Simulation summary

Formula, System, Functional, Remark, Energy required for desorption of the etch product [eV]
β-ZrF4(100) slab, "reaction ZrI3* + F* → Zr vacancy + ZrFI3(g) at a top Zr atom (originally bonded to 6 F), in-plane supercell area: 1.54 nm2", r2SCAN+rVV10, not checked against measurements, 2.23
"(0001) surface of fluorinated α-Al2O3, 15.3 F atoms/nm²", "reaction Al(NMe2)3* → Al vacancy + Al(NMe2)3(g) at a top Al atom (originally bonded to 3 O and 3 F), in-plane supercell area: 1.37 nm2", ωB97M-V//r2SCAN+rVV10, not checked against measurements; the last uptake includes an O atom's return to its site, 1.24
amorphous-phase AlF3, "reaction Al(Me2amd)* + 2 F* → Al vacancy + AlF2(Me2amd)(g) (Me2amd = N,N'-dimethylacetamidinate) at a top Al atom (originally bonded to 5 F), in-plane supercell area: 1.39 nm2", HSE06-D3(BJ)//r2SCAN+rVV10, not checked against measurements; one site of one small amorphous model, 3.51
NiCl2(10-14), "reaction Ni(CH3CN)* + 2 Cl* → Ni vacancy + NiCl2(CH3CN)(g) at a top Ni atom (originally bonded to 5 Cl), 1.44 nm² cell", r2SCAN+rVV10, not checked against measurements, 3.31
β-ZrF4(100) slab, "reaction Zr(OCH3)* + 3 F* → Zr vacancy + ZrF3(OCH3)(g) at a top Zr atom (originally bonded to 6 F), in-plane supercell area: 1.54 nm2", RPBE//r2SCAN+rVV10, not checked against measurements, 0.92
bare bixbyite In2O3(111), "reaction InCl3(THF)2* + 3 H* (on O) → In vacancy holding 3 H + InCl3(THF)2(g) at a top In atom (originally bonded to 5 O), 1.78 nm² cell", rev-vdW-DF2//r2SCAN+rVV10, not checked against measurements; a state may be metastable, 2.08
Cl-terminated m-HfO2(-111) (9.2 Cl nm⁻²), "reaction Hf(Me2amd)* + 3 Cl* → Hf vacancy + HfCl3(Me2amd)(g) (Me2amd = N,N'-dimethylacetamidinate) at a top Hf atom (originally bonded to 4 O and 3 Cl), in-plane supercell area: 1.31 nm2", ωB97M-V//r2SCAN+rVV10, not checked against measurements; includes the strain of a crowded layer; may include a rearrangement of the surface, 2.47
fluorinated (10-10) facet of wurtzite-phase ZnO carrying 11.9 F per square nanometre, "reaction ZnH* + F* → Zn vacancy + ZnHF(g) at a top Zn atom (originally bonded to 4 F and 1 O), in-plane supercell area: 1.34 nm2", ωB97M-V//r2SCAN+rVV10, "not checked against measurements; a state may be metastable; the surface is metastable, as it has a lower form", 1.83
fivefold site on the (01-12) surface of GaF3, "reaction Ga(NMe2)3* → Ga vacancy + Ga(NMe2)3(g) at a top Ga atom (originally bonded to 5 F), in-plane supercell area: 2.01 nm2", ωB97M-V//r2SCAN+rVV10, not checked against measurements; a state may be metastable, 5.09
LaCl3(10-10) surface, "reaction La(CO)* + 3 Cl* → La vacancy + LaCl3(CO)(g) at a top La atom (originally bonded to 8 Cl), in-plane supercell area: 1.96 nm2", rev-vdW-DF2//r2SCAN+rVV10, not checked against measurements, 4.48
unmodified (-111) face of monoclinic-phase ZrO2, "reaction Zr(HCOO)4* + 4 H* (on O) → Zr vacancy holding 4 H + Zr(HCOO)4(g) at a top Zr atom (originally bonded to 6 O), in-plane supercell area: 1.33 nm2", HSE06-D3(BJ)//r2SCAN+rVV10, not checked against measurements; a state may be metastable, 6.10
HfF4(100) surface, "reaction Hf(CH3COO)* + 3 F* → Hf vacancy + HfF3(CH3COO)(g) at a top Hf atom (originally bonded to 6 F), in-plane supercell area: 1.52 nm2", ωB97M-V//r2SCAN+rVV10, not checked against measurements, 4.58
bare NiO(100), "reaction Ni(Me2amd)2* + 2 H* (on O) → Ni vacancy holding 2 H + Ni(Me2amd)2(g) (Me2amd = N,N'-dimethylacetamidinate) at a top Ni atom (originally bonded to 5 O), 1.38 nm² cell", rev-vdW-DF2//r2SCAN+rVV10, not checked against measurements; crowded by its periodic images, 2.58
InF3(01-12), "reaction InH3* → In vacancy + InH3(g) at a top In atom (originally bonded to 6 F), 1.17 nm² cell", rev-vdW-DF2//r2SCAN+rVV10, not checked against measurements; a state may be metastable, 2.80
surface-fluorinated monoclinic ZrO2(-111) (F coverage: 18.0 atoms/nm²), "reaction Zr(py)* + 4 F* → Zr vacancy + ZrF4(py)(g) (py = pyridine) at a top Zr atom (originally bonded to already come out onto the surface, 6.4 Å from its site, and has 6 F), reconstructed surface, 1.33 nm² cell", r2SCAN+rVV10, "not checked against measurements; includes a rearrangement of the surface; the surface has many rebuilt forms, and lower ones may exist; the surface is metastable, as it has a lower form", 3.14
amorphous-phase AlOF, "reaction Al(py)* + 3 F* → Al vacancy + AlF3(py)(g) (py = pyridine) at a top Al atom (originally bonded to 4 F and 2 O), reconstructed surface, 1.39 nm² cell", r2SCAN+rVV10, not checked against measurements; a state may be metastable; one site of one small amorphous model, 5.06